Calculated properties

## YbHfP2 in R-3m
r2SCAN results
average partial charge on ytterbium by Bader partitioning: 1.50 e
average partial charge on hafnium by Bader partitioning: 1.92 e
average partial charge on phosphorus by Bader partitioning: -1.71 e

## LaCo3 in R-3m
r2SCAN results
average partial charge on lanthanum by Bader partitioning: 1.39 e
average partial charge on cobalt by Bader partitioning: -0.46 e

## Zr2Co2Ag in P4/mbm, no. 127
r2SCAN results
remark: metallic, and in good metals electrons carry most of the heat
K/μ: 2.27
speed of sound (longitudinal): 5.00 km s⁻¹
shear wave velocity: 2.63 km s⁻¹
v_m: 2.94 km s⁻¹
Debye temp.: 343 K
κ_L,min: 0.87 W/(m·K)

## NaLiBa2H6 in Fm-3m, no. 225
r²SCAN shifted to the HSE06 gap results
direct-transition absorption onset at α = 10 × 10⁴ cm⁻¹: 4.19 eV
589 nm absorption coefficient due to k-conserving transitions: 0.00 per μm
η_max of an ideal 0.5 μm thick solar cell (direct transitions only): 1.0 %

## CeNiNpO6 in P-31c, no. 163
r²SCAN+U shifted to the HSE06 gap results
n(0): 2.29
optical dielectric constant: 5.26
n(589 nm): 2.41
birefringence Δn at long wavelengths: 0.019
birefringence at a wavelength of 589 nm: 0.011
Abbe number (ν_d): 13

## Nb12PdGa3 in Pmmm, no. 47
r2SCAN results
mean Nb Bader volume: 16.8 Å³
mean Pd Bader volume: 20.2 Å³
mean Ga Bader volume: 17.7 Å³

## RbAuF2 in P63/mmc
r²SCAN shifted to the HSE06 gap results
n(0): 1.57
optical dielectric constant: 2.46
n(589 nm): 1.59
birefringence Δn at long wavelengths: 0.023
birefringence at a wavelength of 589 nm: 0.034
Abbe number (ν_d): 35

## Sr5CaZn6 in Cmmm, no. 65
r2SCAN results
density of states at the Fermi level: 0.68 per eV per atom

## Hf4C2O in C2/m, no. 12
r2SCAN results
plasma frequency: 3.43 eV
√⟨v_F²⟩: 4.27 ×10⁵ m/s
interconnect figure of merit ρλ: 19.5 ×10⁻¹⁶ Ω m²
lowest plasma frequency ω_p: 2.61 eV
largest principal value of ω_p: 3.92 eV
resistivity scaling figure of merit ρλ for the best axis: 15.0 ×10⁻¹⁶ Ω m²

## Sc2Ti3Si4 in P21/c, no. 14
r2SCAN results
V_zz(Sc): 1.36 ×10²¹ V/m²
EFG asymmetry (Sc): 0.88
modulus of the scandium nuclear quadrupole coupling e²Qq/h: 7.26 MHz
highest zero-field quadrupole resonance frequency of the Sc nuclei: 1.42 MHz

## La2RuIrGe4 in Amm2, no. 38
r2SCAN results
volume-normalized absorption cross section of a small nanosphere in water (400–700 nm): 19 μm²/μm³
volume-normalized absorption cross section of a small nanosphere in water (700–1350 nm): 7.2 μm²/μm³

## ReP2O7 in P21, no. 4
r2SCAN results
formation energy: -2.08 eV/atom

## La4GeBi2Se in P2/m
r²SCAN+rVV10 results
selenium 4p band centre (filled states only, Fermi level at zero): -3.77 eV

## Sc5Rh2 in Ibam, no. 72
r2SCAN results
J_s: 0.044 T
degree of spin polarisation at the Fermi energy: 14 %

## ScHfIr in Pnma
r2SCAN results
average partial charge on scandium by Bader partitioning: 1.54 e
average partial charge on hafnium by Bader partitioning: 1.39 e
average partial charge on iridium by Bader partitioning: -2.93 e

## La6Ge2AsSe3 in C2/m, no. 12
r²SCAN+rVV10 results
imaginary part of the interband dielectric function at 0.5 eV: 0.97
imaginary part of the interband dielectric function at 0.75 eV: 2.8
imaginary part of the interband dielectric function at 1 eV: 7.2
imaginary part of the interband dielectric function at 1.25 eV: 8.9
imaginary part of the interband dielectric function at 1.5 eV: 8.8
imaginary part of the interband dielectric function at 2 eV: 6.2